DFT results

MnSe2 in Pa-3 was studied in SCAN, where its calculated band gap equals 0.00 eV.